DFT results

Calculations on Pt<sub>2</sub>NiSi [Fmmm] with DFT (PBEsol) (remark: doubtful: the average over energy may be far from the value at the Fermi level itself, and can even change the other way) yield a near-Fermi-level density of states (DOS, window half-width ≈ 0.2 eV) of 0.379 states/eV per atom.